Compound; Space group; Method; Cell volume per atom [A^3/atom]
SnSiO3; Cmcm, #63; MACE-MPA-0+D3(BJ) (machine-learned potential); 12.2
ordered Zn0.5Hg0.5Pb4Se4Te; Amm2, #38; DFT (r2SCAN); 29.6